{"formula": "single germanium adatom on the silicon (100)-(2×1) surface with one hydrogen atom bonded to every dimer atom", "xc": "transition-state theory on HSE06//r2SCAN+rVV10", "remark": "the same calculation in r2SCAN+rVV10 missed its lab check on barriers; the prefactor is assumed, and may be tenfold off", "rate per path of hopping in the easiest direction (25 °C) [s⁻¹]": 4.4e-08, "rate per path of hopping in the easiest direction (100 °C) [s⁻¹]": 0.00062, "rate per path of hopping in the easiest direction (250 °C) [s⁻¹]": 36, "rate per path of hopping in the easiest direction (400 °C) [s⁻¹]": 17000}
{"formula": "Si3N4 (amorphous, surface NH2: 4.3 nm⁻², surface NH: 4.3 nm⁻²)", "case": "etch step (*N)SiF3 + HF(g) + H2O(g) → *NH + H2O(g) + SiF4(g) (HF breaking the last Si-N back bond, with H2O as the proton's relay; once the site has reacted with 2 HF), at the Si that starts bonded to F at 1.57, F at 1.58, F at 1.59 and N at 1.68 Å, whose 1.68 Å bond breaks, 1.16 nm² cell", "xc": "HSE06-D3(BJ)//r2SCAN+rVV10", "remark": "one patch of a glass that a learned potential made; one site of one small amorphous model; the reference surface relaxed to a lower form; the surface is metastable, as it has a lower form", "calculated gap of the thin slab with its surface states (before the step) [eV]": 4.86, "highest occupied level of the slab (before the step, relative to vacuum) [eV]": -5.76, "lowest unoccupied level of the slab (before the step, relative to vacuum) [eV]": -0.90}
{"formula": "ZB InP", "case": "nearest-neighbor P_In–Be_In pair, charge +1, Cs symmetry, local vibrational mode: the 6th highest of 14 found about its light atoms, mostly of atoms other than the defect's Be and P, in a phonon gap", "xc": "r2SCAN meta-GGA", "remark": "its lab check passed, but had no case like this; further local modes may be missing; the cell may be too small", "harmonic wavenumber [cm-1]": 273}
{"formula": "H interstitial near the interfaces of a Hf0.5Zr0.5O2/SiO2/Si(001) gate stack", "case": "1.7 Å into the amorphous SiO2 from interface 2, the first interface of SiO2 with Hf0.5Zr0.5O2, bonded to 1 O at charge +1, bonded to 2 Hf at charge -1", "xc": "TASK", "remark": "one site in one model; its depth differs with its charge; the same calculation in HSE06 missed its lab check", "transition level above valence band of Si (+1/-1) [eV]": 0.17}
{"formula": "ordered Mg0.5Zn0.5Se", "sg": "No. 115", "case": "Si_i center, an ordered alloy", "xc": "HSE06 hybrid DFT", "distance from the Si atom to its nearest neighbour, Se (charge +2) [Å]": 2.46, "distance from the Si atom to its nearest neighbour, Se (charge +1) [Å]": 2.38, "distance from the Si atom to its nearest neighbour, Zn (charge 0) [Å]": 2.28, "distance from the Si atom to its nearest neighbour, Zn (charge -2) [Å]": 2.30}
{"formula": "gaseous Ir(iPr-amd)(C2H4)", "case": "name: (N,N'-diisopropylacetamidinato)(ethylene)iridium", "xc": "ωB97X-D3(BJ)", "zero-point energy [eV]": 8.169}
{"formula": "SiH2Cl on Si-terminated tetragonal WSi2(112) with 4.0 N(CH3)2 nm⁻² preadsorbed", "case": "1.24 nm² cell", "xc": "r2SCAN+rVV10//rev-vdW-DF2", "remark": "the same calculation in rev-vdW-DF2 missed its lab check on clean surfaces", "formation energy (against SiH4(g), HCl(g) and H2(g)) [eV]": -1.35, "change in adsorption energy from the clean surface (positive if weaker) [eV]": 0.45}
{"formula": "NbN", "sg": "No. 187", "case": "vacancy-mediated hafnium diffusion, on Nb's site, paired with a vacancy of Nb", "xc": "RPBE on r2SCAN geometries", "remark": "not checked against measurements; activation energies built on it missed their lab check", "migration barrier (within the (001) plane) [eV]": 2.95, "upper bound on the migration barrier (in all three dimensions) [eV]": 3.13, "top of the highest hop in which the guest moves (above the lowest guest-vacancy pair) [eV]": 2.52}
{"formula": "MoSi2", "sg": "No. 139", "case": "V_Si–Cl complex, Cl next to 5 Mo and 9 Si", "xc": "r2SCAN meta-GGA", "remark": "rough, from a coarse k-mesh", "relaxation volume [Å³]": 4.8}
{"formula": "reaction RhCl(CO)2* → Rh(CO)2* + Cl* on Si-terminated MnP-type RhSi(011) (axes b < a < c) precovered with 7.6 Cl per nm²", "case": "1.58 nm² cell", "xc": "optB88-vdW//rev-vdW-DF2", "remark": "the same calculation in rev-vdW-DF2 missed its lab check on clean surfaces' barriers; the layer rearranges into a higher form than its reference, and a lower one may exist", "energy of the transition state less that on the clean surface, both relative to the gas [eV]": 1.49}
{"formula": "third transition state for Si–N bond cleavage by aqueous HF2⁻ in the silicon nitride cluster model SiF3-NHSiF3", "case": "3 further explicit waters, etchant at 1 mol/L, associative path; at this point: Si-F forms and 2 H transfers", "xc": "ωB97M-V/SMD//B3LYP-D4", "Si-N Wiberg bond order (bond to the leaving group)": 0.68, "intrinsic atomic orbital charge on the central Si [e]": 1.98, "intrinsic atomic orbital charge on the leaving N [e]": -1.21, "Si-F Wiberg bond order (forming bond)": 0.11}
{"formula": "zinc-blende GaAs", "case": "nearest-neighbor V_As–Si_Ga pair, charge +1, spin 1/2, about Cs symmetry, nucleus: As with 1 Si at 2.39 Å and 3 Ga at 2.49 Å, 2.39 Å from the atom with the most spin", "xc": "DD-PBE0 on HSE06 geometries", "remark": "this charge is never the stable one", "quadrupole coupling eQVzz/h of ⁷⁵As [MHz]": 56.5, "net spin on the atom (in its Voronoi cell) [electrons]": 0.045}
{"formula": "a shorted capacitor of polar (Pca21) Hf0.5Zr0.5O2 (001) between W(110) electrodes", "case": "8 cation planes thick, ordered alloy, bcc W strained to fit the film, abrupt single-domain model, polarization counted from cubic fluorite, with Ti in place of the metal of the electrode's first plane at its top interface, polarized toward the top interface", "xc": "HSE06 band edges on the r2SCAN+rVV10 line-up", "remark": "this method missed its lab check; a band edge is near the Fermi level in r2SCAN+rVV10, so carriers may spill into the film; electrons in the film probably pin an interface's barrier", "electron barrier (interface that the polarization points away from) [eV]": 1.78, "electron barrier (interface that the polarization points toward) [eV]": 0.69, "hole barrier (interface that the polarization points away from) [eV]": 3.96, "hole barrier (interface that the polarization points toward) [eV]": 5.05}
{"formula": "isolated Ru adatom at the B-type step (triangular microfacet) on Ag(111)", "xc": "RPBE", "remark": "the same calculation in r2SCAN+rVV10 missed its lab check on barriers; the adatom is metastable, as it's lower once it enters or rearranges the surface", "hopping barrier on the upper terrace [eV]": 0.019, "hopping barrier along the step's foot [eV]": 0.399, "barrier for descending the step by a hop, from its upper edge [eV]": 0.575, "Ehrlich-Schwoebel barrier by a hop (descent saddle less terrace saddle) [eV]": 0.494, "barrier for descending the step by exchange, from its upper edge [eV]": 0.011, "Ehrlich-Schwoebel barrier by exchange (descent saddle less terrace saddle) [eV]": -0.070}
{"formula": "the reaction AlH2(Me-amd)* → AlH(Me-amd)* + H* on Al/Ru-terminated RuAl(110)", "case": "Me-amd: N,N'-dimethylacetamidinate", "xc": "rev-vdW-DF2", "remark": "this method missed its lab check; the top lies below the separated reactants or products", "activation barrier from the adsorbed reactant [eV]": 0.06, "energy of the transition state relative to the gas-phase reactant [eV]": -3.88}
{"formula": "Mo3Si", "sg": "No. 223", "case": "V_Mo–Cl complex", "xc": "r2SCAN+rVV10 on rescaled r2SCAN geometries", "remark": "not checked against measurements", "log10 of the vacancies per host atom needed to trap half of the Cl (100 °C)": -81.5, "log10 of the vacancies per host atom needed to trap half of the Cl (400 °C)": -45.4, "log10 of the vacancies per host atom needed to trap half of the Cl (800 °C)": -28.7}
{"formula": "zircon-type ZrSiO4", "case": "nearest-neighbor V_O–La_Zr pair, charge +2, spin 1/2, about C1 symmetry, nucleus: Zr with 8 O at 2.05 to 2.31 Å, 2.12 Å from the atom with the most spin", "xc": "PBEsol on HSE06 geometries", "remark": "the defect's images may have set the spin's place; the isotropic part lacks core polarization", "axial ⁹¹Zr hyperfine coupling b (A∥ = a + 2b) [MHz]": 0.37}
{"formula": "amorphous mixed oxide of indium, gallium and zinc in the atomic proportions 4:1:1", "case": "O atom (bonded to 4 In; 3.73 Å from the defect) at an O vacancy holding one H (charge +1; as H on metal; the missing O was bonded to 4 In; nearest metals In at 2.1 Å, In at 2.2 Å, In at 2.3 Å, In at 2.8 Å and In at 3.8 Å)", "xc": "r2SCAN meta-GGA", "remark": "such values missed their lab check; a learned potential made the glass", "quadrupole coupling C_Q of ¹⁷O [MHz]": -1.35, "field-gradient asymmetry η": 0.52}
{"formula": "H-covered Si(111)", "case": "neutral N atom on Si's site, 1.15 nm² cell", "xc": "r2SCAN+rVV10", "remark": "this method missed its lab check", "segregation energy from the eighth atomic layer to the top atomic layer, with that site's H gone to the gas as ½ H2 (negative if favourable) [eV]": -1.00}
{"formula": "AlN (wurtzite), Ca content 16.7% and Zr content 16.7% of cation sites", "case": "(0001) film at +3% biaxial strain, one quasi-random Al32Ca8Zr8N48 cell, uniform polarization reversal through the layered hexagonal structure", "xc": "r2SCAN+rVV10", "remark": "this method missed its lab check; real films switch at far lower fields", "intrinsic coercive field from the path's steepest slope (forward) [MV/cm]": 17.1, "intrinsic coercive field from the path's steepest slope (backward) [MV/cm]": 17.0}
{"formula": "zinc-blende ZnS", "case": "nearest-neighbor H_i–Cl_S pair, charge 0, C2v symmetry, local vibrational mode: the 3rd highest of 4, a bend or wag of H across its bonds to Zn and Zn", "xc": "r2SCAN meta-GGA", "share of the mode's kinetic energy (on the defect's H)": 0.96, "angle of the motion from a ⟨110⟩ direction (for the defect's H) [degrees]": 0}
{"formula": "4H-SiC", "sg": "P63mc", "case": "C on Si's site next to O on C's site, 4H polytype, charge +1, spin 1/2, on the hexagonal site of C and the quasi-cubic site of Si, about Cs symmetry, nucleus: C with 4 Si at 1.88 to 1.90 Å, 4.42 Å from the atom with the most spin", "xc": "r2SCAN on HSE06 geometries", "net spin on the atom (in its Voronoi cell) [electrons]": 0.018}
{"formula": "B_Si + H near the 4H-SiC/SiO2 interface (polar faces)", "case": "3.7 Å into the 4H-SiC from interface 1, the Si face, (0001), of 4H-SiC against SiO2", "xc": "HISS", "remark": "one site in one model; one charge is only metastable; the same calculation in HSE06 missed its lab check", "transition level above valence band of 4H-SiC (0/-1) [eV]": 4.09}
{"formula": "hydroxylated monoclinic HfO2(-111) slab carrying 2.3 terminal OH groups, 2.3 bridging OH groups and 2.3 H2O molecules per square nanometer of surface", "case": "surface Hf atom (bonded to 7 O; 2.0 Å below the adsorbate-free surface's top heavy atom) beside intact adsorbed Hf(NEtMe)4, coverage 0.76 per nm²", "xc": "r2SCAN on r2SCAN+rVV10 geometries", "remark": "at best metastable, as a reacted form is lower; a bond of the surface opens", "Bader charge of Hf (ground state) [e]": 2.67, "Bader charge of Hf (with the core hole, counting its charge) [e]": 2.82}